Computed values

Compound; Space group; Case; Theory; Result
Ge2Sn3ZnO6; P4mm, no. 99; at 1 GPa; r2SCAN+rVV10; electron effective mass 0.36 m_e
CoFe8Pt3; P2/m; -; SevenNet-0 (machine-learned potential); volume 12.9 Å³/atom
Ti2CoAl3; P63/mmc; -; PET-OMat-S (machine-learned potential); "shear modulus (Hill average) 86.82 GPa; Young's modulus (Hill average) 211.3 GPa; elastic constant C11 227.6 GPa; elastic constant C12 57.40 GPa; elastic constant C13 80.97 GPa; elastic constant C33 227.7 GPa"
Cs2UO4; I4/mmm, no. 139; -; r2SCAN+D4; "lowest optical phonon at the zone centre (negative if imaginary) 68.24 cm⁻¹; mean electronic relative permittivity 3.828; long-wavelength refractive index (mean over directions) 1.956; birefringence (extraordinary less ordinary index) -0.199"
YGa3Al2N6; C222, no. 21; -; r2SCAN; elastic Debye temperature 562.2 K
LiAuH2S2; Pm, no. 6; at 6 GPa; HSE06; computed smallest direct gap 1.969 eV
PtAg6; I4/mmm; -; HISS; density of states within about 0.2 eV of the Fermi level 0.224 states/eV per atom
C5H9NO3S; P1, no. 1; -; rVV10; electron effective mass 3.34 m_e
HfVMo2N4; P3m1, no. 156; +1% biaxial strain in the (0001) plane; LDA; computed band gap 0.00 eV
SnCd4S3Se2; R3m; -; PET-OMAD-S (machine-learned potential); volume 27.4 Å³/atom
Pt4Ag3Sn; I4/mmm, no. 139; -2.4% biaxial strain in the (110) plane; PET-OMAD-S (machine-learned potential); "energy relative to the unstrained cell 12.18 meV/atom; mean in-plane stress, positive in tension -5.032 GPa"
Ca2CuF8; C2/m, no. 12; +1% biaxial strain in the (010) plane; r2SCAN; "largest spin moment on one atom 0.594 μB; energy relative to the unstrained cell 1.022 meV/atom; mean in-plane stress, positive in tension 1.806 GPa"